Computed values

Q: What does optB88-vdW//r2SCAN+rVV10 give for the reaction [C6H6N]* + MoO2Cl2 → Cl* + [C6H6N]MoO2Cl at a full inhibitor layer of aniline (bound by aniline + NH2* → C6H6N* + NH3; 3.8 per nm²), less one molecule per cell, on amine-functionalized monoclinic HfO2(001) bearing 3.8 bridging NH2 and 3.8 bridging OH groups per square nanometer (1.06 nm² cell) (remark: not checked against measurements; the slab has a lower form)?
A: The reaction energy from the separated reactants to the separated products is 0.52 eV.

Task: estimate the r2SCAN+rVV10 result for the reaction [C2H5S2]* + MoCl5 → Cl* + [C2H5S2]MoCl4* at a full inhibitor layer of 1,2-ethanedithiol (bound by ethanedithiol → C2H5S2* + ½ H2; 3.4 per nm²) on bare TiN(100) surface (1.78 nm² cell) (remark: not checked against measurements; the reference layer relaxed to a lower form).
Answer: transition-state level, with the zero of energy at the separated reactants -1.26 eV and ΔEr for forming the adsorbed products from the non-interacting reactants -2.04 eV

Task: estimate the transition-state theory on optB88-vdW//r2SCAN+rVV10 result for (cyclopentadienyl)tris(dimethylamido)hafnium adsorbed on α-cristobalite SiO2(101) with 4.9 Cl per nm² (1.63 nm² cell) (remark: not checked against measurements).
Answer: log10 of the molecular desorption rate constant in s⁻¹ at 150 °C 9.6, log10 of the molecular desorption rate constant in s⁻¹ at 250 °C 11.2, log10 of the molecular desorption rate constant in s⁻¹ at 350 °C 12.3 and log10 of the molecular desorption rate constant in s⁻¹ at 450 °C 13.1